Calculated properties

formula, case, method, remark, result
"Ti5Si3(0001), Si/Ti-terminated: cyclo[CCCHCHCH]* → cyclo[CCCCHCH]* + H*", -, harmonic transition-state theory on r2SCAN+rVV10//rev-vdW-DF2, "the same calculation in rev-vdW-DF2 missed its lab check on barriers; run without spin, with rev-vdW-DF2's change with spin added; the program warned about an electronic state", "log10 of the forward rate constant in s⁻¹ at 200 °C 0.0; log10 of the forward rate constant in s⁻¹ at 300 °C 2.2; log10 of the forward rate constant in s⁻¹ at 400 °C 3.8; log10 of the reverse rate constant in s⁻¹ at 300 °C, per site at unit coverages -7.6"
reaction ZrCpCl3* + Al(CH3)3* → Al(CH3)3Cl* + ZrCpCl2* on Al-terminated D023-ZrAl3(110), -, harmonic transition-state theory on r2SCAN+rVV10//rev-vdW-DF2, "the same calculation in rev-vdW-DF2 missed its lab check on barriers; only an estimate, as no saddle converged", "lg(kf/s⁻¹) at 200 °C, site-normalised, unit coverages 4.6; lg(kf/s⁻¹) at 300 °C, site-normalised, unit coverages 6.0; lg(kf/s⁻¹) at 400 °C, site-normalised, unit coverages 7.0; log10 of the reverse rate constant in s⁻¹ at 300 °C, per site at unit coverages 7.3"
"Si2H6* → 2 SiH3* over F-covered, Si-terminated TaSi2(10-12) at an F density of 15.7 nm⁻²", in-plane cell area 1.53 nm², harmonic transition-state theory on optB88-vdW//rev-vdW-DF2, "the same calculation in rev-vdW-DF2 missed its lab check on clean surfaces' barriers; the surface itself rearranges; the layer rearranges into a lower form than its reference; it may split as it lands; the layer has a lower arrangement that the search missed; the barrier may be too high, as the path starts above the reactants' lowest state; counts from the reactant's rearranged layer; the top may be too high, as its layer is in a higher form than the reactant's; the search may have missed a lower arrangement of the layer; may include a further rebuilding of the surface; a lower path, on which other bonds change too, may exist", log10 of the forward rate constant in s⁻¹ at 200 °C -7.1; log10 of the forward rate constant in s⁻¹ at 300 °C -3.8; log10 of the forward rate constant in s⁻¹ at 400 °C -1.5
CH2CH(CH2)O(ads) → CH2CH(CH)O(ads) + H(ads) on the Ir(100) surface, -, harmonic transition-state theory on rev-vdW-DF2, this method missed its lab check on barriers, "log10 of the forward rate constant in s⁻¹ at 200 °C 7.9; log10 of the forward rate constant in s⁻¹ at 300 °C 8.8; log10 of the forward rate constant in s⁻¹ at 400 °C 9.5; log10 of the reverse rate constant in s⁻¹ at 300 °C, per site at unit coverages 7.2"
reaction AlH2(dmap)* → AlH2* + dmap* on Al/Cu-terminated η2-CuAl(001) (axes b < c < a), dmap: 1-dimethylamino-2-propoxide, harmonic transition-state theory on r2SCAN+rVV10//rev-vdW-DF2, the same calculation in rev-vdW-DF2 missed its lab check on barriers, "log10 of the forward rate constant in s⁻¹ at 200 °C -7.8; log10 of the forward rate constant in s⁻¹ at 300 °C -4.0; log10 of the forward rate constant in s⁻¹ at 400 °C -1.3; log10 of the reverse rate constant in s⁻¹ at 300 °C, per site at unit coverages 2.7; base-10 logarithm of the reactive sticking coefficient at 300 °C 0.0"
splitting of surface-bound SiHCl3 into adsorbed SiCl3 and one hydrogen adatom on the silicon-terminated (110) face of Mo3Si precovered with 16.3 oxygen atoms per square nanometer, in-plane cell area 1.35 nm², harmonic transition-state theory on rev-vdW-DF2, "this method missed its lab check on clean surfaces' barriers; the surface itself rearranges; the layer rearranges into a lower form than its reference; counts from the reactant's rearranged layer; the top may be too high, as its layer is in a higher form than the reactant's; the search may have missed a lower arrangement of the layer; may include a further rebuilding of the surface; only an estimate, as no saddle converged; may be too fast, as any rise to the separated fragments isn't counted", log10 of the forward rate constant in s⁻¹ at 200 °C -0.2; log10 of the forward rate constant in s⁻¹ at 300 °C 2.0; log10 of the forward rate constant in s⁻¹ at 400 °C 3.6
the reaction NiCl2* + Si(CH3)3* → NiCl* + SiCl(CH3)3* on Ni(111), -, harmonic transition-state theory on rev-vdW-DF2, "this method missed its lab check on barriers; only an estimate, as no saddle converged", "lg(kf/s⁻¹) at 200 °C, site-normalised, unit coverages -5.0; lg(kf/s⁻¹) at 300 °C, site-normalised, unit coverages -2.0; lg(kf/s⁻¹) at 400 °C, site-normalised, unit coverages 0.0; log10 of the reverse rate constant in s⁻¹ at 300 °C, per site at unit coverages 5.6"
Rh(hfac)(CO)2* → Rh(CF3C(O)CC(CF3)O)(CO)2* + H* on Rh(211) + 11.2 B/nm², "1.78 nm² cell, hfac: hexafluoroacetylacetonate", harmonic transition-state theory on RPBE//rev-vdW-DF2, "the surface itself rearranges; may be too fast, as any rise to the separated fragments isn't counted", log10 of the forward rate constant in s⁻¹ at 200 °C -1.8; log10 of the forward rate constant in s⁻¹ at 300 °C 0.8; log10 of the forward rate constant in s⁻¹ at 400 °C 2.5; base-10 logarithm of the reactive sticking coefficient at 300 °C -13.8
the reaction Al(C2H5)(EtCp)* → Al(EtCp)* + C2H5* on Al/Ir-terminated IrAl(110), -, harmonic transition-state theory on rev-vdW-DF2, "this method missed its lab check on barriers; an adsorbate's ring lies on the surface, and has nearly left its metal; a much lower path may exist; no saddle was found on the path", log10 of the forward rate constant in s⁻¹ at 200 °C 2.5; log10 of the forward rate constant in s⁻¹ at 300 °C 4.7; log10 of the forward rate constant in s⁻¹ at 400 °C 6.2
splitting of surface-bound TaI5 into adsorbed TaI4 and one iodine adatom on the aluminum-terminated (110) face of Al3Ta precovered with 17.2 hydrogen atoms per square nanometer, in-plane cell area 1.4 nm², harmonic transition-state theory on r2SCAN+rVV10//rev-vdW-DF2, "the same calculation in rev-vdW-DF2 missed its lab check on clean surfaces' barriers; the surface itself rearranges; it may split as it lands; the search may have missed a lower arrangement of the layer; may include a further rebuilding of the surface; may be too fast, as any rise to the separated fragments isn't counted", log10 of the forward rate constant in s⁻¹ at 200 °C 11.5; log10 of the forward rate constant in s⁻¹ at 300 °C 11.6; log10 of the forward rate constant in s⁻¹ at 400 °C 11.7
the reaction Ni(dmap)2* → Ni(CH3N(CH3)CH2C(CH3)O)(dmap)* + H* on Al-terminated NiAl(100), dmap: 1-dimethylamino-2-propoxide, harmonic transition-state theory on optB88-vdW//rev-vdW-DF2, "the same calculation in rev-vdW-DF2 missed its lab check on barriers; a bond is so stretched that an adsorbate may be little more than its pieces; the barrier may be too low, as DFT didn't follow the whole path", log10 of the forward rate constant in s⁻¹ at 200 °C 2.7; log10 of the forward rate constant in s⁻¹ at 300 °C 4.6; log10 of the forward rate constant in s⁻¹ at 400 °C 5.9
reaction Ni(acac)2* → Ni(CH3C(O)CHC(CH2)O)(acac)* + H* on Ni/Si-terminated NiSi(111) precovered with 3.9 CH3 per nm², "1.54 nm² cell, acac: acetylacetonate", harmonic transition-state theory on RPBE//rev-vdW-DF2, "may be too fast, as any rise to the separated fragments isn't counted; the reactant is unbound in this method, so this means little", log10 of the forward rate constant in s⁻¹ at 200 °C 0.6; log10 of the forward rate constant in s⁻¹ at 300 °C 2.8; log10 of the forward rate constant in s⁻¹ at 400 °C 4.3
the reaction SiH3N(CH3)2* → SiH2N(CH3)2* + H* on Ru/Si-terminated CsCl-type RuSi(110) precovered with 3.1 PF3 per nm², 0.97 nm² cell, harmonic transition-state theory on rev-vdW-DF2, "this method missed its lab check on clean surfaces' barriers; may be too fast, as any rise to the separated fragments isn't counted", "log10 of the forward rate constant in s⁻¹ at 200 °C 11.4; log10 of the forward rate constant in s⁻¹ at 300 °C 11.8; log10 of the forward rate constant in s⁻¹ at 400 °C 12.1; log10 γ (reaction probability per gas-phase collision with the surface, no blocking by the layer, 300 °C) 0.0"
reaction AlH2(Me-amd)* → AlH(Me-amd)* + H* on Al/Ru-terminated RuAl(110), "Me-amd: N,N'-dimethylacetamidinate", harmonic transition-state theory on rev-vdW-DF2, this method missed its lab check on barriers, log10 of the forward rate constant in s⁻¹ at 200 °C 12.1; log10 of the forward rate constant in s⁻¹ at 300 °C 12.3; log10 of the forward rate constant in s⁻¹ at 400 °C 12.4; base-10 logarithm of the reactive sticking coefficient at 300 °C 0.0
reaction AlH3(N(CH3)3)* → AlH2(N(CH3)3)* + H* on Al/Rh-terminated RhAl(110) precovered with 3.0 PF3 per nm², in-plane cell area 1.01 nm², harmonic transition-state theory on RPBE//rev-vdW-DF2, "may be too fast, as any rise to the separated fragments isn't counted", "log10 of the forward rate constant in s⁻¹ at 200 °C 12.6; log10 of the forward rate constant in s⁻¹ at 300 °C 12.7; log10 of the forward rate constant in s⁻¹ at 400 °C 12.7; log10 γ (reaction probability per gas-phase collision with the surface, no blocking by the layer, 300 °C) 0.0"
SiH4* + Cl* ⟶ SiH3* + HCl* over the Si-terminated tetragonal-phase MoSi2(112) slab precovered with 4.8 Cl atoms per nm², in-plane cell area 1.24 nm², harmonic transition-state theory on rev-vdW-DF2, "this method missed its lab check on clean surfaces' barriers; the surface itself rearranges; the layer rearranges into a higher form than its reference, and a lower one may exist", "lg(kf/s⁻¹) at 200 °C, site-normalised, unit coverages -1.9; lg(kf/s⁻¹) at 300 °C, site-normalised, unit coverages 0.5; lg(kf/s⁻¹) at 400 °C, site-normalised, unit coverages 2.2; log10 of the reverse rate constant in s⁻¹ at 300 °C, per site at unit coverages 5.4"
reaction AlH(N(CH3)2)2* → AlH(N(CH3)2)* + N(CH3)2* on Al/Cu-terminated θ-CuAl2(101), -, harmonic transition-state theory on rev-vdW-DF2, this method missed its lab check on barriers, "log10 of the forward rate constant in s⁻¹ at 200 °C 8.4; log10 of the forward rate constant in s⁻¹ at 300 °C 9.4; log10 of the forward rate constant in s⁻¹ at 400 °C 10.1; log10 of the reverse rate constant in s⁻¹ at 300 °C, per site at unit coverages 9.6; base-10 logarithm of the reactive sticking coefficient at 300 °C 0.0"
dissociation of adsorbed Ru(cyclo[C(CHCH3)CHCHCHCHCH]) into Ru* and cyclo[C(CHCH3)CHCHCHCHCH]* on Ru(0001), -, harmonic transition-state theory on rev-vdW-DF2, "this method missed its lab check on barriers; an adsorbate's ring lies on the surface, and has nearly left its metal", log10 of the forward rate constant in s⁻¹ at 200 °C 8.7; log10 of the forward rate constant in s⁻¹ at 300 °C 9.3; log10 of the forward rate constant in s⁻¹ at 400 °C 9.8
Mo(PF3)4* → Mo(PF3)3* + PF3* on Si-terminated Mo5Si3(110), -, harmonic transition-state theory on r2SCAN+rVV10//rev-vdW-DF2, the same calculation in rev-vdW-DF2 missed its lab check on barriers; no saddle was found on the path, "log10 of the forward rate constant in s⁻¹ at 200 °C 5.2; log10 of the forward rate constant in s⁻¹ at 300 °C 6.5; log10 of the forward rate constant in s⁻¹ at 400 °C 7.4; log10 of the reverse rate constant in s⁻¹ at 300 °C, per site at unit coverages -3.3"
H2_ad → 2 H_ad on Mo(321) with a preadsorbed Br layer of 7.2 atoms nm⁻², in-plane cell area 1.11 nm², harmonic transition-state theory on optB88-vdW//rev-vdW-DF2, the same calculation in rev-vdW-DF2 missed its lab check on clean surfaces' barriers, "log10 of the forward rate constant in s⁻¹ at 200 °C 12.4; log10 of the forward rate constant in s⁻¹ at 300 °C 12.5; log10 of the forward rate constant in s⁻¹ at 400 °C 12.6; log10 of the reverse rate constant in s⁻¹ at 300 °C, per site at unit coverages 2.1; log10 γ (reaction probability per gas-phase collision with the surface, no blocking by the layer, 300 °C) -1.1"
decomposition of adsorbed CH3NH to adsorbed CH3 and adsorbed NH on the Pt(111) surface, -, harmonic transition-state theory on optB88-vdW//rev-vdW-DF2, the same calculation in rev-vdW-DF2 missed its lab check on barriers, "log10 of the forward rate constant in s⁻¹ at 200 °C -5.2; log10 of the forward rate constant in s⁻¹ at 300 °C -1.9; log10 of the forward rate constant in s⁻¹ at 400 °C 0.4; log10 of the reverse rate constant in s⁻¹ at 300 °C, per site at unit coverages -5.3"
CH3CH2CH3(a) → CH3CH2CH2(a) + H(a) on the Al-terminated (10-11) face of Ni2Al3, -, harmonic transition-state theory on RPBE//rev-vdW-DF2, "the reactant is unbound in this method, so this means little", log10 of the forward rate constant in s⁻¹ at 200 °C 0.5; log10 of the forward rate constant in s⁻¹ at 300 °C 2.5; log10 of the forward rate constant in s⁻¹ at 400 °C 3.8
the reaction SiH4* → SiH3* + H* on Si-terminated NbSi2(10-12) precovered with 13.7 Si per nm², 1.53 nm² cell, harmonic transition-state theory on rev-vdW-DF2, this method missed its lab check on clean surfaces' barriers; the layer has a lower arrangement that the search missed, "log10 of the forward rate constant in s⁻¹ at 200 °C 5.2; log10 of the forward rate constant in s⁻¹ at 300 °C 6.2; log10 of the forward rate constant in s⁻¹ at 400 °C 6.9; log10 of the reverse rate constant in s⁻¹ at 300 °C, per site at unit coverages 0.5; base-10 logarithm of the reactive sticking coefficient at 300 °C -5.0"
cyclo[CH(SiI2)CHCHCHCH](ads) → Cp(ads) + SiI2(ads) on ScSi(010) with Sc/Si termination (c < a < b setting), -, harmonic transition-state theory on RPBE//rev-vdW-DF2, a reactant or product has no intact minimum; further bonds break past the saddle, log10 of the forward rate constant in s⁻¹ at 200 °C 9.0; log10 of the forward rate constant in s⁻¹ at 300 °C 9.8; log10 of the forward rate constant in s⁻¹ at 400 °C 10.3
"SiH2Cl2* → SiHCl2* + H*, Co/Si-terminated CoSi(100), 2.6 acac nm⁻² precoverage", "1.56 nm² cell, acac: acetylacetonate", harmonic transition-state theory on rev-vdW-DF2, this method missed its lab check on clean surfaces' barriers; it may split as it lands, log10 of the forward rate constant in s⁻¹ at 200 °C 9.5; log10 of the forward rate constant in s⁻¹ at 300 °C 9.9; log10 of the forward rate constant in s⁻¹ at 400 °C 10.2
CH3NC(CH3)NCH(ads) → CH3NC(CH3)NC(ads) + H(ads) on the Co(0001) surface, -, harmonic transition-state theory on rev-vdW-DF2, this method missed its lab check on barriers, "log10 of the forward rate constant in s⁻¹ at 200 °C 3.0; log10 of the forward rate constant in s⁻¹ at 300 °C 4.6; log10 of the forward rate constant in s⁻¹ at 400 °C 5.7; log10 of the reverse rate constant in s⁻¹ at 300 °C, per site at unit coverages 2.0"
reaction TiCpCl3* + SiH3* → TiCpCl2* + SiH3Cl* on Si/Ti-terminated C54-TiSi2(131) (axes a < b < c), -, harmonic transition-state theory on RPBE//rev-vdW-DF2, a much lower path may exist, "lg(kf/s⁻¹) at 200 °C, site-normalised, unit coverages -7.1; lg(kf/s⁻¹) at 300 °C, site-normalised, unit coverages -3.7; lg(kf/s⁻¹) at 400 °C, site-normalised, unit coverages -1.3; log10 of the reverse rate constant in s⁻¹ at 300 °C, per site at unit coverages -8.7"
the reaction WCl5* + AlH3Cl* → WHCl5* + AlH2Cl* on W(110), -, harmonic transition-state theory on optB88-vdW//rev-vdW-DF2, "the same calculation in rev-vdW-DF2 missed its lab check on barriers; the path's real top is probably higher; only an estimate, as no saddle converged", "lg(kf/s⁻¹) at 200 °C, site-normalised, unit coverages 1.3; lg(kf/s⁻¹) at 300 °C, site-normalised, unit coverages 3.4; lg(kf/s⁻¹) at 400 °C, site-normalised, unit coverages 4.9"
reaction AlH(EtCp)* → Al(EtCp)* + H* on Al/Co-terminated CoAl(110), -, harmonic transition-state theory on RPBE//rev-vdW-DF2, "an adsorbate's ring lies on the surface, and has nearly left its metal", log10 of the forward rate constant in s⁻¹ at 200 °C 12.8; log10 of the forward rate constant in s⁻¹ at 300 °C 12.8; log10 of the forward rate constant in s⁻¹ at 400 °C 12.9
reaction TiF4* → TiF3* + F* on Al-terminated γ-TiAl(110) precovered with 8.8 H per nm², in-plane cell area 1.37 nm², harmonic transition-state theory on rev-vdW-DF2, "this method missed its lab check on clean surfaces' barriers; may be too fast, as any rise to the separated fragments isn't counted", "log10 of the forward rate constant in s⁻¹ at 200 °C 1.1; log10 of the forward rate constant in s⁻¹ at 300 °C 3.3; log10 of the forward rate constant in s⁻¹ at 400 °C 4.8; log10 γ (reaction probability per gas-phase collision with the surface, no blocking by the layer, 300 °C) 0.0"